{"compound": "SrNiF4", "space_group": "Cmcm, #63", "method": "r²SCAN", "remark": "doubtful", "me* [mₑ]": 1.80}
{"compound": "Mn3WO6", "space_group": "R-3, #148", "system": "-1.5% uniaxial strain along [11-20], other dimensions held", "method": "rSCAN", "remark": "not the ground state; doubtful", "me* [mₑ]": 1.78}
{"compound": "SrS", "space_group": "Pm-3m", "system": "at 3 GPa", "method": "v2-sregTM", "me* [mₑ]": 0.35}
{"compound": "Cs2ZnSi", "space_group": "Cmcm, #63", "system": "-3% biaxial strain in the (001) plane, other dimensions held", "method": "PBEsol+D3(BJ)", "me* [mₑ]": 0.40}
{"compound": "iron(II) niobate (FeNb2O6)", "space_group": "P42/mnm, #136", "method": "r²SCAN+rVV10", "remark": "doubtful: the gap is so narrow that the bands may be inverted", "me* [mₑ]": 1.35}
{"compound": "Mg2ZnCdO4", "space_group": "C2/m", "method": "r²SCAN", "me* [mₑ]": 0.27}
{"compound": "β-Mg2P2O7", "space_group": "C2/m", "method": "r²SCAN", "me* [mₑ]": 0.47}
{"compound": "YAl3B2N6", "space_group": "P3m1, #156", "system": "at 10 GPa", "method": "PBEsol", "remark": "doubtful", "me* [mₑ]": 1.69}
{"compound": "BaMgAg2Nb2O8", "space_group": "P-3", "method": "HSE06", "me* [mₑ]": 0.56}
{"compound": "Ba2Bi2O7", "space_group": "C2/m, #12", "system": "-1.2% biaxial strain in the (010) plane", "method": "PBEsol", "me* [mₑ]": 0.56}
{"compound": "InVO4", "space_group": "I41/a", "system": "+4.5% shear strain between [100] and [001]", "method": "HSE06", "me* [mₑ]": 1.02}
{"compound": "β-tin monoselenide", "space_group": "Cmcm, #63", "system": "-1.5% biaxial strain in the (001) plane", "method": "r²SCAN", "remark": "doubtful: the gap is so narrow that the bands may be inverted", "me* [mₑ]": 0.18}
{"compound": "MgIn2SiO6", "space_group": "R-3, #148", "method": "PBEsol", "me* [mₑ]": 0.29}
{"compound": "R-niobium(V) oxide", "system": "-0.75% biaxial strain in the (100) plane", "method": "LDA", "me* [mₑ]": 0.60, "experiment": "Nb2O5 (α): electron mass = 4 m_e (oxygen-deficient, n-type, Seebeck effect)"}
{"compound": "Sn2Pb2GeSTe4", "space_group": "Imm2", "system": "+0.5% biaxial strain in the (001) plane", "method": "PBEsol", "remark": "doubtful", "me* [mₑ]": 0.19}
{"compound": "Ga4SiC4", "space_group": "P63mc, #186", "system": "-0.75% biaxial strain in the (0001) plane", "method": "GLLB-SC", "me* [mₑ]": 0.31}
{"compound": "alpha-tetrathiafulvalene (C6H4S4)", "system": "+1.5% biaxial strain in the (001) plane, other dimensions held", "method": "rVV10", "remark": "doubtful", "me* [mₑ]": 1.58}
{"compound": "krypton (Kr)", "space_group": "Fm-3m, #225", "method": "r²SCAN+D3(BJ)", "me* [mₑ]": 0.47, "experiment": "Kr (solid, Fm-3m): electron mass = 0.5 m_e (from Wannier series of methyl iodide impurity, impurity absorption spectra)"}
{"compound": "perovskite rubidium calcium hydride", "system": "+1.6% biaxial strain in the (001) plane", "method": "r²SCAN", "remark": "doubtful", "me* [mₑ]": 0.52}
{"compound": "Zn2Si2P3Sb", "space_group": "C2", "system": "on the lattice of Zn2Si2As3Sb", "method": "HSE06", "me* [mₑ]": 0.20}
{"compound": "Fr2NiF6", "space_group": "Fm-3m, #225", "system": "+0.75% biaxial strain in the (001) plane", "method": "r²SCAN", "remark": "doubtful", "me* [mₑ]": 5.66}
{"compound": "ZrSSe", "space_group": "P63mc", "method": "r²SCAN+rVV10", "me* [mₑ]": 0.69}
{"compound": "ZrPtS4", "space_group": "P2/m, #10", "system": "+1% uniaxial strain along [001]", "method": "optB88-vdW", "me* [mₑ]": 0.44}
{"compound": "Ge2H8N2", "space_group": "P21/c, #14", "method": "r²SCAN+D3(BJ)", "me* [mₑ]": 0.65}